Simulation summary

| crystal | symmetry | case | functional | result |
|---|---|---|---|---|
| CaMgTl2 | Fm-3m | - | DFT-PBEsol | E_f -0.34 eV/atom |
| rhombohedral CaCdO2 | R-3m, rhombohedral | - | r²SCAN, averaged at 300 K | ⟨m_h*⟩ 1.087 m0 |
| tetragonal Ba5Mg30P7 | P4/mmm, tetragonal | - | DFT-r2SCAN | hyperbolic window width ΔE 0.00 eV; chroma 12; CIELAB lightness 88; CIELAB a* -1; b* color value (+ yellow, − blue) 12; minimum plasma energy over polarizations 0.26 eV |
| hexagonal CO4RbTl | P-6, hexagonal | - | DFT-r2SCAN | net magnetization 0.00 Bohr magnetons per atom |
| orthorhombic AsCaLi | Pnma, orthorhombic | temperature: 300 | DFT-r2SCAN | phonon mean free path at which the normalized cumulative κ_L reaches 0.5 (BTE with r2SCAN, T = 300 K) 24.0 nm |
| rhombohedral ordered Sn0.5Ge0.5F3 | R-3, rhombohedral | - | r²SCAN+rVV10 | volume 13.9 Å³/atom |
| rhombohedral AuRhY3 | R3, rhombohedral | - | DFT-r2SCAN | density 7.64 g cm⁻³; formation energy ΔE_cp relative to the most competing phases 43 meV/atom; E_coh 4.99 eV/atom; total density of states (TDOS) at E_F 1.17 per eV per atom |
| triclinic S11Ta2Tl4 | P-1, triclinic | - | r²SCAN+rVV10 | E_f -0.67 eV/atom |